## (100)-oriented Pd6CuAl2 surface in Fmmm, orthorhombic, 8.0 Å thin film
DFT-r2SCAN results
mean distance to the closest neighbouring atom: 2.514 Å
height difference between the highest and lowest nuclei in the film: 6.138 Å
closest atom–atom distance: 2.478 Å

## (100)-oriented Ta9Nb2 surface in C2/m, monoclinic, 7.7 Å thin film
DFT-r2SCAN results
mean distance to the closest neighbouring atom: 2.709 Å
height difference between the highest and lowest nuclei in the film: 6.398 Å
closest atom–atom distance: 2.616 Å

## (100)-oriented Mg3Ag3Zn2 surface in Immm, orthorhombic, 5.0 Å thin film
DFT-r2SCAN results
mean distance to the closest neighbouring atom: 2.732 Å
height difference between the highest and lowest nuclei in the film: 3.461 Å
closest atom–atom distance: 2.644 Å

## (111)-oriented Sc2Ir6B surface in Fm-3m, cubic, 18.4 Å thin film
DFT-r2SCAN results
mean distance to the closest neighbouring atom: 2.238 Å
height difference between the highest and lowest nuclei in the film: 16.30 Å
closest atom–atom distance: 2.058 Å

## (001)-oriented SrLa4Se5 surface in I4/mmm, tetragonal, 15.1 Å thin film
DFT-r2SCAN results
mean distance to the closest neighbouring atom: 3.024 Å
height difference between the highest and lowest nuclei in the film: 12.72 Å
closest atom–atom distance: 2.962 Å

## (11-20)-oriented tungsten diboride surface in R-3m, rhombohedral, 7.5 Å thin film
DFT-r2SCAN results
mean distance to the closest neighbouring atom: 1.899 Å
height difference between the highest and lowest nuclei in the film: 6.187 Å
closest atom–atom distance: 1.664 Å

## (110)-oriented MnFe4Al3 surface in P4/mmm, tetragonal, 4.0 Å thin film
DFT-PBEsol results
mean distance to the closest neighbouring atom: 2.445 Å
height difference between the highest and lowest nuclei in the film: 3.259 Å
closest atom–atom distance: 2.330 Å

## (010)-oriented ScTeSe surface in Cmcm, orthorhombic, 7.2 Å thin film
DFT-r2SCAN results
mean distance to the closest neighbouring atom: 2.779 Å
height difference between the highest and lowest nuclei in the film: 6.019 Å
closest atom–atom distance: 2.736 Å

## (010)-oriented Ti3MoGa2 surface in Cmmm, orthorhombic, 12.9 Å thin film
DFT-r2SCAN results
mean distance to the closest neighbouring atom: 2.690 Å
height difference between the highest and lowest nuclei in the film: 10.78 Å
closest atom–atom distance: 2.641 Å

## (11-20)-oriented NaGeP surface in P6_3mc, hexagonal, 3.6 Å thin film
DFT-HSE06 results
mean distance to the closest neighbouring atom: 2.456 Å
height difference between the highest and lowest nuclei in the film: 1.882 Å
closest atom–atom distance: 2.269 Å

## (11-20)-oriented Ba2TlPCl2 surface in P-6m2, hexagonal, 4.4 Å thin film
DFT-r2SCAN results
mean distance to the closest neighbouring atom: 3.012 Å
height difference between the highest and lowest nuclei in the film: 2.427 Å
closest atom–atom distance: 2.997 Å

## chromium selenide bromide in P3m1, trigonal, 2D form, 3-layer stack
rVV10 results
mean distance to the closest neighbouring atom: 2.555 Å
height difference Δz between the highest and lowest atoms: 15.25 Å
average interlayer spacing: 6.136 Å